Crystal & Symmetry & System & Method & Remark & Result \\
\hline
Si in place of one Mo atom 4.6 Å below the Mo(100) surface & - & - & RPBE on rescaled rev-vdW-DF2 geometries & the same calculation in rev-vdW-DF2 missed its lab check on pure metals & substitution energy (Si taken from solid Si, Mo returned to solid Mo) -0.07 eV \\
cubic ordered In$_{0.75}$Al$_{0.25}$As & P-43m, No. 215 & antimony substituting for aluminum (Sb$_\text{Al}$), chemically ordered alloy & DD-RSH-CAM & - & zero phonon line (hole capture at charge +1) 0.74 eV; relaxation energy (hole capture at charge +1) 0.22 eV; mean phonon energy (hole capture at charge +1) 22 meV; lower bound on the Huang Rhys factor (hole capture at charge +1) 9.9; classical barrier to nonradiative capture (hole capture at charge +1) 0.32 eV; emission peak if radiative (hole capture at charge +1) 0.53 eV \\
3C-SiC & F-43m & La on Si's site & HSE06 & a charge may not be stable; a further charge may be stable; not checked against measurements & highest stable charge 1 e \\
wurtzite Al$_{0.67}$Sc$_{0.33}$N with Mg on 8.33% of the cation sites and O on 8.33% of the anion sites & - & σ = 0, monodomain, single SQS configuration, Al$_{28}$Sc$_{16}$Mg$_4$N$_{44}$O$_4$ & LDA & the same calculation in r2SCAN+rVV10 missed its lab check & piezoelectric constant d33 51.6 pm/V; piezoelectric constant d31 -17.9 pm/V; piezoelectric constant d15 -2.3 pm/V; piezoelectric constant d33,f of a clamped film (along c) 20.48 pm/V \\
the gas-phase reaction CH3CH2OH → C2H4 + H2O & - & - & transition-state theory on PBE0-D3(BJ) with Lindemann falloff & the same calculation in ωB97M-V missed its lab check on main-group rates & log10 of the rate constant in s⁻¹ (300 °C, in 100 Pa of N2) -10.9 \\
GaN (gallium nitride) & - & strontium substituting for gallium (Sr$_\text{Ga}$), spin state with total moment 1 μB for defect charge 0 and 0 μB for defect charge -1 & HSE06 & such values missed their lab check & relaxation energy (charge 0, from the geometry of charge -1) 0.55 eV; Huang Rhys factor (charge 0, from the geometry of charge -1) 17; effective phonon energy (charge 0, along the 0/-1 configuration coordinate) 26 meV; relaxation energy (charge -1, from the geometry of charge 0) 0.66 eV; Huang Rhys factor (charge -1, from the geometry of charge 0) 20; effective phonon energy (charge -1, along the 0/-1 configuration coordinate) 28 meV \\
Cu$_2$O(100) with 5.6×10¹⁴ cm⁻² bridging OH (copper native oxide model) & - & reaction HfCl4 → HfCl3* + Cl* at a full inhibitor layer of ethanol (bound by EtOH + OH* → C2H5O* + H2O; 5.6 per nm²), less one molecule per cell,, at a gas pressure of 10 Pa, in a 1.43 nm² simulation cell & transition-state theory on rev-vdW-DF2//r2SCAN+rVV10 & not checked against measurements; a higher saddle may lie on the way; a product has no bond to the surface, and might desorb; with estimated vibrations & log10 of the reverse rate constant in s⁻¹ (250 °C) 2.5 \\
clean ruthenium (0001) surface & - & reaction TiCl2* → TiCl* + Cl* (further dissociation; following TiCl4 → TiCl3* + Cl* and then TiCl3* → TiCl2* + Cl*; the grafted Ti is bonded to four Ru of the surface), 1.01 nm² slab cell & rev-vdW-DF2//r2SCAN+rVV10 & not checked against measurements & reaction energy 0.67 eV; reaction energy (to the product, at the best site found) 0.59 eV \\
zinc-blende Si$_{0.5}$Ge$_{0.5}$ & F-43m, No. 216 & vacancy on the silicon sublattice (V$_\text{Si}$), an ordered alloy, charge -3, spin 1/2, about C2v symmetry, nucleus: Si with 4 Ge at 2.40 Å, 6.23 Å from the atom with the most spin, mean of 4 alike & PBEsol on HSE06 geometries & the isotropic part lacks core polarization & isotropic ²⁹Si hyperfine coupling a -7.03 MHz; axial ²⁹Si hyperfine coupling b (A∥ = a + 2b) -0.82 MHz \\
dissociative electron attachment to gas-phase SnH$_3$(NCO) yielding H⁻ and SnH$_2$(NCO) & - & - & r2SCAN-D4//ωB97X-D3(BJ) & not checked against measurements & thermochemical threshold energy at 0 K 2.34 eV \\
the gas-phase reaction Si(CH3)3(N(CH3)2) + SiCl(OSiH3)3 → SiCl(CH3)3 + Si(OSiH3)3(N(CH3)2) & - & second reactant: a molecular model of a chloride; surface modeled: silica & ωB97X-D3(BJ) & - & reaction entropy at 298 K and 1 bar -19.8 J/(mol K); zero-point contribution to the reaction enthalpy 1.7 kJ/mol \\
gaseous MeCp & - & name: methylcyclopentadienyl radical & r2SCAN-D4//ωB97X-D3(BJ) & not checked against measurements & vertical ionization energy 7.93 eV; vertical electron affinity 1.30 eV; anion vertical detachment energy 1.70 eV \\